| crystal | space group | system | functional | remark | result |
|---|---|---|---|---|---|
| Sr2HfZrO6 | Pmm2 | at 6 GPa | GGA-PBEsol | doubtful | hole mass (harmonic mean over directions) 1.283 m_e |
| monoclinic MgCdZn2O4 | C2, monoclinic | atomic ordering with C2 symmetry | LDA | - | hole mass (harmonic mean over directions) 0.592 m_e; energy relative to the Amm2 order -10.58 meV/atom |